Calculated properties

## reaction Ru(Me-amd)2(CO)2* → Ru(Me-amd)(CO)2* + Me-amd* on Ru(10-15), Me-amd: N,N'-dimethylacetamidinate
harmonic transition-state theory on r2SCAN+rVV10//rev-vdW-DF2 results
remark: the same calculation in rev-vdW-DF2 missed its lab check on barriers
log10 of the forward rate coefficient in s⁻¹ at 200 °C: 11.8
log10 of the forward rate coefficient in s⁻¹ at 300 °C: 12.0
log10 of the forward rate coefficient in s⁻¹ at 400 °C: 12.2
log10 of the backward rate constant in site⁻¹ s⁻¹ at 300 °C and unit coverages: -5.5
log10 γ at 300 °C, γ = reaction probability per gas-surface collision: 0.0